(0 0 1)-oriented orthorhombic titanium dioxide surface (space group Pnma), 18.1 Å thick film by AM05 => electron affinity 3.8 eV; vs expt.: TiO2 (phase not stated): electron affinity = 3.9 eV